SevenNet-0 (machine-learned potential) predicts that hexagonal MgYTl (10-10) in P-62m, hexagonal (19.4 Å film) has a surface energy of 0.81 J/m².
r2SCAN meta-GGA gives trigonal RhPd2In6 in P-3m1, trigonal a lattice constant a of 4.541 Å, a lattice constant c of 10.85 Å, a density of 8.610 g/cm³, a mean distance to the nearest neighbour of 2.735 Å and a shortest distance between two atoms of 2.699 Å.
HSE06 hybrid DFT predicts that Ga substituting for Si (next to 6 Pt and 3 Zr) in Zr3Pt4Si4 in C2/m (1 in 12) (remark: doubtful: it includes the strain energy of another functional's geometry) has a substitution energy of 0.35 eV.
MACE-MPA-0 (machine-learned potential) gives orthorhombic TiTaNi2Al3Si in Pmm2, orthorhombic (remark: doubtful: the cell and its end members may not have kept one structure) an energy of mixing from TiTaNi2Al4 and TiTaNi2Si4 in the Pmm2 structure of -27.91 meV/atom.
HSE06 hybrid DFT predicts that monoclinic Pb3SnSe4 (010) in C2/m, monoclinic (8.6 Å film) has a calculated band gap of 1.44 eV.
r2SCAN meta-GGA gives an oxygen dopant on a phosphorus site (site 1 of 2) in orthorhombic MgPtP in Pmc2_1, orthorhombic (1 in 8) a lattice constant a of 3.594 Å, a lattice constant b of 8.435 Å, a lattice constant c of 6.505 Å, a mean distance from the doped site to its 3 nearest neighbours of 2.124 Å and a change in volume per atom of -3.553 %.
WC predicts that monoclinic Hf2TiN2 in C2/m, monoclinic has a calculated band gap of 0.00 eV.
MS-B86bl predicts that neutral antisite scandium on the zirconium sublattice (next to 5 Mg, 1 Sc and 6 Zr) in monoclinic Mg3ScZr2 in C2/m, monoclinic (36-atom cell, from the pure elements) (remark: doubtful: it includes the strain energy of another functional's geometry) has a formation energy of -0.01 eV.
SCAN+rVV10 gives triclinic ordered CoSeBr0.5Cl0.5 in P-1, triclinic (remark: doubtful: it includes the strain energy of another functional's geometry) an energy of mixing from CoSeBr and CoSeCl in the C2/m structure of 0.618 meV/atom.
DFT-LDA predicts that trigonal Hf2Ni3CuAl2 (11-20) in P3m1, trigonal (6.1 Å film) (remark: doubtful: it includes the strain energy of another functional's geometry) has a surface energy of 2.59 J/m².
HSE06 hybrid DFT gives triclinic ordered FeSbSe0.75S0.25 in P1, triclinic a formation energy of 0.01 eV per atom.
DFT (PBEsol) predicts that the (001) surface of ZrF4 in P21/c (3.8 Å film) has a surface energy of 0.48 J/m².